Computed values

PtNb₂S₄Se₂ (C2/m), neutral point defect V_Nb, supercell size: 27 atoms, reference: pure elements | r2SCAN meta-GGA (remark: doubtful: it includes the strain energy of another functional's geometry) | defect formation energy 6.56 eV
Ca₅GaGe₂ (calcium gallium germanide) (I4/mcm), neutral point defect Ge_Ga, 32 atoms/cell | rVV10 (remark: doubtful: the average over energy may be far from the value at the Fermi level itself, and can even change the other way) | density of states N(E) averaged over approximately EF ± 0.4 eV 0.619 states/eV per atom
SrTe₂ (strontium telluride) (I4/mcm), (100) facet, film 6.9 angstroms in thickness | r2SCAN+SOC | calculated energy gap 1.44 eV
Ag₂CdSiS₄ (Pmn2₁), point defect Mg_Ag, 1 out of 8 | r2SCAN meta-GGA | energy of substitution -0.85 eV
Mo₂SSe₂Te (C2/m) | HSE06+D3 | a-axis lattice constant 27.25 Å | length of lattice vector b 3.283 Å | c 5.668 Å | ρ_calc 6.786 g/cc | average distance from each atom to its closest neighbor 2.477 Å | conventional unit cell angle β 100.4 °
YSiTe₃ (P-31m) | DD-r2SCANH | calculated max. energy gap near EF 1.801 eV | calculated E_gap (HOMO-LUMO) 1.801 eV
A15 Nb3Si (Pm-3n) | PBEsol+DMFT | largest paramagnetic-state d-shell local moment at long times 0.144 Bohr magnetons | largest unscreened (instantaneous) d-shell local moment 1.728 Bohr magnetons
intermetallic TiWCu, film with its surfaces parallel to the (100) planes, approximately 8 Å thick, indexed in the ordered unit cell, with Pt on the outermost Cu sites | HSE12s | WF 4.05 eV
La₃Sb₂S (P-3m1), neutral point defect Sbᵢ, 24 atoms/cell | MS-PBEl (remark: doubtful: the average over energy may be far from the value at the Fermi level itself, and can even change the other way) | density of states N(E) averaged over approximately EF ± 0.4 eV 0.289 states/eV per atom
BaSr₅O₆ (barium strontium oxide) (C2/m), (010) facet, film 11.0 angstroms in thickness | HSE06 hybrid DFT | conduction band minimum below the vacuum level 1.09 eV
intermetallic Ag₄CuAl₃ (P2/m), neutral point defect V_Ag (next to 4 Ag, 4 Al and 4 Cu), 32 atoms/cell | DFT-LDA | density of states N(E) averaged over approximately EF ± 0.4 eV 0.270 states/eV per atom
Ti₂Mo₃Si₄ (titanium molybdenum silicide) (P2₁/c) | r2SCAN meta-GGA | ΔHf -0.58 eV atom⁻¹
Cd₂Zn₄S₃Se₃ (Pm), neutral point defect V_Cd (site 2 of 2), supercell size: 24 atoms, reference: pure elements | r2SCAN+D4 | defect formation energy 3.71 eV
Na₄In₄AsP₃ (P1) | GGA-PBEsol | atomic volume 25.2 A^3/atom
Y₃Sc₃AsS₅ (Cm) | PET-MAD-S 1.6 (machine-learned potential) | compression modulus 90 GPa
andalusite (Al₂SiO₅), point defect Cu_Si, 1 out of 4 | GGA-PBEsol | net spin magnetization integrated over the cell 3 Bohr magnetons | maximum atom-resolved spin moment 1.032 Bohr magnetons
wurtzite-derived Mg₂SbN₃(100) slab, film 5.1 angstroms in thickness | vdW-DF3-opt2 | calculated energy gap 1.23 eV
CeIrSb (Pnma), Ge substituting for Sb, 1 in 8 | r2SCAN meta-GGA | a-axis lattice constant 7.256 Å | length of lattice vector b 4.543 Å | c 7.893 Å | doped-site bond distance d_avg, averaged over the 4 nearest neighbours 2.628 Å | relative change in volume per atom -1.377 %
VTlF₂ (vanadium thallium fluoride) (R-3m) | r2SCAN meta-GGA | density of states N(E) averaged over approximately EF ± 0.2 eV 0.200 states/eV per atom | spin polarisation in the vicinity of the Fermi level 3.06 % | maximum atom-resolved spin moment 2.439 Bohr magnetons
PdNiP (palladium nickel phosphide), film with its surfaces parallel to the (100) planes, approximately 14 Å thick, indexed in the ordered unit cell, with Pt on the outermost Ni sites | optB88-vdW | WF 5.43 eV
CdZn₂Te₃ (cadmium zinc telluride) (Imm2), (010) facet, film 19.7 angstroms in thickness | r2SCAN meta-GGA | calculated direct gap Eg,dir 1.750 eV
MgV₂O₄ (magnesium vanadium oxide) (I4₁/amd), point defect Cr_V, 1 out of 8 | GGA-PBEsol (remark: doubtful: the cell isn't fully relaxed) | density of states N(E) averaged over approximately EF ± 0.4 eV 0.622 states/eV per atom | spin polarisation in the vicinity of the Fermi level -4.43 % | net spin magnetization integrated over the cell 1.048 Bohr magnetons | maximum atom-resolved spin moment 2.381 Bohr magnetons
Cd5S4Se (I-4), (100) surface, 18.6 Å film | SOGGA (remark: doubtful: it includes the strain energy of another functional's geometry) | E_surf 0.74 J/m^2
Cd2Hg4Zn6Te9Se3 (Fmm2) | MACE-MPA-0 (machine-learned potential) | VRH shear modulus G 16.34 GPa | polycrystalline Young's modulus (Hill) 43.29 GPa | highest Γ-point phonon frequency of the simulation cell 182.4 cm⁻¹ | ΔE_mix vs. Pmm2 CdHg₂Zn₃Se₆ and Pmm2 CdHg₂Zn₃Te₆ 7.185 meV per atom | Hill-averaged Poisson ratio 0.325 | polycrystalline P-wave velocity 3.200 km s⁻¹
intermetallic Sc₃IrGa₃ (C2/m), neutral point defect V_Sc (9-fold site), 42 atoms/cell | HSE06 hybrid DFT | density of states N(E) averaged over approximately EF ± 0.4 eV 0.469 states/eV per atom
intermetallic CoCu₆Al(11-20) slab (R-3m), film 4.0 angstroms in thickness | GGA-PBEsol | net magnetic moment μ 0.19 Bohr magnetons per atom
Ba4Sr4Ca5 (I4/m), (100) surface, 14.8 Å film | vdW-DF2 | WF 2.71 eV
WNbS4 (P-6m2), Fe substituting for Nb, 1 in 4 | GFN1-xTB (tight binding) (remark: doubtful: it relaxed to a cell whose proportions differ from the given one's by over 8%) | density of states N(E) averaged over approximately EF ± 0.4 eV 0.380 states/eV per atom
TaNbCo3Al3 (P4mm), Ni substituting for Co (next to 4 Al, 4 Co and 4 Ta), 1 in 12 | HSE06 hybrid DFT | density of states N(E) averaged over approximately EF ± 0.4 eV 0.390 states/eV per atom | spin polarisation in the vicinity of the Fermi level -1.68 % | net spin magnetization integrated over the cell 18.36 Bohr magnetons | maximum atom-resolved spin moment 2.147 Bohr magnetons
ordered Cd₀.₇₅Zn₀.₂₅S(11-20) slab (R3m), film 6.0 angstroms in thickness | HSE06 hybrid DFT | calculated direct gap Eg,dir 2.851 eV
In₂Al₃As₂Sb₃ (Cm) | r2SCAN meta-GGA | a-axis lattice constant 7.535 Å | length of lattice vector b 4.351 Å | c 17.89 Å
Pb4SSe3 (P21/m), (001) surface, 12.1 Å film | TASK | conduction band minimum below the vacuum level 2.32 eV